DFT results

According to HSE06 + SOC, positive charge carriers (holes) in PtYGe₂ in Immm, No. 71 has a Seebeck coefficient at 900 K (doping 1e+18 per cm³) of 12 μV/K, a Seebeck coefficient at 900 K (doping 1e+19 per cm³) of 12 μV/K, a Seebeck coefficient at 900 K (doping 1e+20 per cm³) of 12 μV/K and a Seebeck coefficient at 900 K (doping 1e+21 per cm³) of 14 μV/K. According to r²SCAN, NbEuNaKO₅ in P4/nmm, No. 129 (T = 300 K) has a lattice thermal conductivity (a) of 3.6 W/(m K), a lattice thermal conductivity (b) of 3.6 W/(m K) and a lattice thermal conductivity (c) of 2.4 W/(m K). According to r²SCAN, Sn₂CaF₆ in C2/c, No. 15 (remark: without LO-TO splitting) has a top optical phonon of 442 cm-1. At the r²SCAN + SOC level, positive charge carriers (holes) in K₂B₁₂H₁₂ in Fm3̄, No. 202 (remark: The holes are so heavy that they may hop rather than move in bands, which the calculation assumes) shows a Seebeck coefficient at 600 K (doping 1e+18 per cm³) of 916 μV/K, a Seebeck coefficient at 600 K (doping 1e+19 per cm³) of 718 μV/K, a Seebeck coefficient at 600 K (doping 1e+20 per cm³) of 520 μV/K and a Seebeck coefficient at 600 K (doping 1e+21 per cm³) of 323 μV/K. According to r²SCAN + SOC, free carriers (electrons) in SnP₃ in R3̄m, No. 166 (remark: The undoped crystal's own electrons and holes change the coefficient by 10 μV/K or more up to 10²¹ per cm³ at 300 K, up to 10²¹ at 600 K and up to 10²¹ at 900 K, and the second set's often at heavier doping and lower temperature too. Those values, of which some even have their sign reversed, hang on the overlap, and on giving electrons and holes the same relaxation time. r2SCAN can close a real gap. HSE06 gives these bands no gap) has a Seebeck coefficient at 900 K (doping 1e+18 per cm³) of 9 μV/K, a Seebeck coefficient at 900 K (doping 1e+19 per cm³) of 9 μV/K, a Seebeck coefficient at 900 K (doping 1e+20 per cm³) of 9 μV/K and a Seebeck coefficient at 900 K (doping 1e+21 per cm³) of 11 μV/K. According to r²SCAN, CuZn3W4O16 in P2 (remark: has imaginary modes) has a most imaginary phonon frequency of -13 cm-1, a highest phonon frequency of 905 cm-1 and a highest longitudinal phonon frequency at gamma of 897 cm-1. At the r²SCAN+rVV10 level, TiSb₃S₈ in R3̄m, No. 166 (T = 600 K) shows a frequency below which heat is carried (50%) of 37 cm-1 and a frequency below which heat is carried (90%) of 107 cm-1. According to r²SCAN, ZnCN₂ in R3̄m, No. 166 has a nearest neighbours (C–N) of 1.23 Å and a nearest neighbours (Zn–N) of 2.17 Å.